DFT results

Formula  Space group  System  Theory  Result
triclinic AlFeO$_{5}$Sr$_{2}$  P1  -  r2SCAN+U  formation enthalpy -2.85 eV per atom
cubic MnTc$_{2}$Ti  Fm$\bar{3}$m  -  r²SCAN  density 8.81 g/cm³; ΔE vs. competing phases 104 meV per atom; E$_{coh}$ 5.33 eV per atom; electronic DOS g(E$_{F}$) 0.81 per eV per atom
AgAuS  Pbcm  -  GGA-PBEsol  calculated lowest direct bandgap 0.34 eV
monoclinic F$_{8}$HgLu$_{2}$  C2/m  -  GGA-PBEsol  density 8.65 g/cm³
triclinic I$_{6}$Pb$_{2}$Pt  P$\bar{1}$  -  r2SCAN+rVV10  V/N 40.3 Å^3/atom
tetragonal Ba$_{5}$Bi$_{2}$Tl  I4/mcm  temperature: 400  PET-MAD  mean α$_{L}$ (300–400 K) from uMLIP molecular dynamics 10.9 ×10⁻⁶ K⁻¹; max-to-min spread Δα of the unit-cell axial expansivities between 300 and 400 K in MD simulations using a universal potential 67.9 ×10⁻⁶ K⁻¹
tetragonal B$_{2}$O$_{8}$TaW  I$\bar{4}$m2  -  r²SCAN  maximum local magnetic moment 0.48 Bohr magnetons; net magnetization 0.00 T; energy change from FM to the most stable non-FM ordering -12 meV per magnetic atom
rhombohedral Br$_{3}$Y  R$\bar{3}$  -  r2SCAN+D4  magnetic moment per atom 0.00 μB per atom